Calculated properties

Si2VMo2N5 (R3m), [0001] axis strained uniaxially by -1.5%
functional: PET-OMAD-S (machine-learned potential)
atomic volume: 8.7 Å3/atom